Computed values

HSE06 hybrid DFT run on interstitial O near the interface of SiO2 on the polar faces of GaN, 0.2 Å into the GaN from interface 1, the Ga face, (0001), of GaN against SiO2, bonded to 4 Ga at charge +2, bonded to 3 Ga at charge -2 (remark: one site in one model; not converged with the cell's size; its depth differs with its charge; this method missed its lab check) finished: ε(-1/-2) − E_VBM, a-SiO₂ = 3.69 eV, (-1/-2) charge transition level below the CBM of amorphous SiO₂ = 3.78 eV
DD-PBE0 run on single F-for-O substitution in an amorphous oxide with cation composition In:Ga:Zn = 2:1:1, at an O site originally bonded to In at 2.10 Å, In at 2.17 Å, In at 2.19 Å, In at 2.38 Å (remark: a learned potential made the glass; not checked against measurements; one site in one model) finished: Fermi level, counted upwards from the conduction band minimum, at which the ion takes two electrons and parts into a neutral O vacancy and a distant ion (charge +1) = 0.21 eV
HSE06-D3(BJ)//r2SCAN+rVV10 run on non-crystalline Ta₂O₅ with 4.7 surface OH per nm², reaction O-AlMe(OiPr)* + H2O → O-Al(OH)(OiPr)* + CH4 (co-reactant's ligand exchange; following O-H* + AlMe2(OiPr) → O-AlMe(OiPr)* + CH4; the grafted Al is bonded to one O and one OH of the surface), 1.27 nm² cell (remark: r2SCAN+rVV10 missed its lab check on barriers; one patch of a glass that a learned potential made) finished: activation barrier from the adsorbed state = 1.03 eV, ETS − E(separated reactants) = 0.28 eV, barrier for the back reaction out of an intermediate = 1.92 eV
r2SCAN+rVV10 run on Ru(EtCp)2 adsorbed on fluorinated anatase TiO2(101), with 5.2 terminal F and 5.2 bridging F per nm², coverage 0.86 per nm², intact (remark: the gap nearly closes, so it's sensitive to the cell and method) finished: deformation energy of the surface = 0.31 eV, adsorbate distortion energy = 0.15 eV, ΔE_int of the deformed adsorbate and slab = -1.64 eV, nonlocal vdW term of the adsorption energy = -0.59 eV
r2SCAN+rVV10 on rev-vdW-DF2 geometries run on bare Ag(111), ordered monolayer of the carboxylic acid C7HF5O2 (R-COOH → RCOO* + ½ H2, R = pentafluorophenyl), 2.78 molecules per nm², 1 per cell (remark: this kind of calculation missed its lab check; such changes were mostly too negative) finished: work function shift ΔΦ on coating = 0.74 eV
HSE06 on r2SCAN+rVV10 geometries run on isolated (10-10)-oriented La₂O₃ film with 4 cation layers, taken from the hexagonal P-3m1 structure, indexed on a 3.9 × 3.9 × 6.1 Å cell, 2×1 cell, with 2 H2O taken up on each face per 48 Å² cell (remark: not checked against measurements) finished: ΔE relative to bulk P-3m1 hexagonal phase and free H₂O (0 K) = -24.6 meV per cation
r2SCAN+rVV10 with HSE06 band edges run on Ge4SeS3 [P-1], Nb on Ge's site, an ordered alloy, on the 2i site with 3 S neighbours at a mean 2.44 Å (remark: less sure for a partly filled d or f shell) finished: (+/0) donor level above the valence band = 0.46 eV, (+/0) donor level below the conduction band = 1.15 eV, (0/-) acceptor level above the valence band = 1.20 eV, (0/-) acceptor level below the conduction band = 0.42 eV
HSE06 on r2SCAN geometries run on amorphous 3:2:1 indium-gallium-zinc oxide, O atom (bonded to 2 In, 1 Ga and 1 Zn at 1.85 to 2.43 Å), defect-free, quenched sample 8 (remark: such values missed their lab check; a learned potential made the glass) finished: ¹⁷O QCC (C_Q) = -3.41 MHz
r2SCAN meta-GGA run on TaC [Fm-3m], in shear on (001) along [110], other stresses relaxed finished: energy increase ΔE relative to the unsheared crystal at 1.4% shear strain = 1.3 meV/atom, energy increase ΔE relative to the unsheared crystal at 3.5% shear strain = 8.2 meV/atom, energy increase ΔE relative to the unsheared crystal at 7% shear strain = 32.8 meV/atom, energy increase ΔE relative to the unsheared crystal at 10.5% shear strain = 73.3 meV/atom, energy increase ΔE relative to the unsheared crystal at 14% shear strain = 128.7 meV/atom, energy increase ΔE relative to the unsheared crystal at 17.5% shear strain = 198.5 meV/atom
RPBE on r2SCAN geometries run on substitutional phosphorus on an tantalum site in a-Ni₅₀Ta₅₀, mean over sites (remark: not checked against measurements; a learned potential made the glass; only 2 sites gave a value) finished: E_f of the substitutional defect relative to bulk P and bulk Ta = -1.13 eV
HSE06-D3(BJ) on r2SCAN+rVV10 geometries run on one S atom on a free-standing h-BN monolayer with a single-hexagon pore (six atoms removed), each of the 6 pore-edge atoms saturated by one H, where it lands finished: computed HOMO–LUMO gap at the Γ point in a periodic sheet of 72 atoms = 4.42 eV
ωB97M-V//r2SCAN+rVV10 run on RuO₄ on Si(110) whose top Si atoms each carry one H, coverage 0.80 per nm², intact (remark: not checked against measurements; at best metastable, as a reacted form is lower in r2SCAN+rVV10; a bond of the surface opens) finished: adsorption energy (negative if bound) = -4.11 eV
DD-PBE0 on HSE06 geometries run on tetragonal SrTiO₃ [I4/mcm], nickel-for-titanium substitution (Ni_Ti), charge -1, spin 1/2, about C1 symmetry, nucleus: Ti with 6 O at 1.89 to 2.04 Å, 3.89 Å from the atom with the most spin (remark: not checked against measurements; some of the distortion may be the host's own; the sign means little, as η is near 1) finished: e²qQ/h of ⁴⁷Ti = 4.62 MHz
DFT-LDA run on single-layer NbOI₂-type TaOBrI with Br up and I down, in a form with no polar shift, on the polar form's lattice (remark: not checked against measurements; it has no polar well) finished: ΔE relative to the polar phase = 0.0 meV per 8-atom cell
r2SCAN-D4//ωB97X-D3(BJ) run on hfac⁺ (rearranged) + SiCl₃ + 2 e⁻ dissociative-ionization channel of e⁻ + SiCl₃(hfac) in the gas phase, hfac: hexafluoroacetylacetonato (remark: not checked against measurements) finished: thermochemical onset at 0 K = 13.98 eV
a mean-field microkinetic model on r2SCAN+rVV10//rev-vdW-DF2 (worse than guessing on published processes) run on thermal ALD of rhodium on the (111) surface of Rh from (methylcyclopentadienyl)(1,3-cyclohexadiene)rhodium and then H₂O₂, doses: 10 Pa for 2 s then 100 Pa for 10 s, with 5 s purges, chd: 1,3-cyclohexadiene (remark: this model missed its lab check; the model has no sink for the precursor's carbon, so any that stays limits growth; the slab's lower magnetic state isn't used; no growth of Rh, with solid C favoured; that may be false, as this functional puts deposition too far uphill) finished: net number of Rh atoms deposited per unit area per cycle at 100 °C = 0.00 atoms/nm², net number of Rh atoms deposited per unit area per cycle at 200 °C = 0.00 atoms/nm²